Compound, Symmetry, Functional, Average volume per atom [Å^3/atom]
GdI₂Cl, "C2/m, No. 12", r2SCAN+rVV10, 40.8
Rh2TiAl, Fm-3m, r2SCAN meta-GGA, 14.0